A (110)-oriented surface of Rb₂SiF₆ [Fm3̄m] (d_slab = 12.2 Å) was studied in DFT-PBE, where its E_vac − E_VBM equals 8.0 eV.
A (101̄0)-oriented surface of CoNiAs₂ [P3̄m1] (d_slab = 9.4 Å) was studied in DFT-PBE, where its vacuum work function equals 4.8 eV.
Within DFT-r2SCAN, YLuTaNbO₈ [P2] is found to have an atomic volume of 12 Å3/atom.
A (112̄0)-oriented surface of ordered In₀.₅Ga₀.₅P₀.₅As₀.₅ [R3m] (d_slab = 8.3 Å) was studied in DFT (LDA), where its E_vac − E_VBM equals 5.3 eV.
A sheet of tetradymite-type Bi2Te2Se [R-3m] (1 layer) was studied in r2SCAN+D3(BJ), where its cleavage energy equals 0.3 J m-2.
A (110)-oriented surface of Ta₂NbIr [Fm3̄m] (d_slab = 9.0 Å) was studied in DFT-r2SCAN, where its vacuum work function equals 4.6 eV.
A sheet of SnGe3Se4 [P21/m] (2 layers) was studied in DFT (LDA), where its EA equals 4.1 eV.
Neutral antisite Zr on the Si sublattice in ZrCuSiAs [P4/nmm] (periodic cell with 32 atoms) was studied in DFT (LDA), where its near-Fermi-level density of states (DOS, window half-width ≈ 0.4 eV) equals 0.350 states/eV per atom.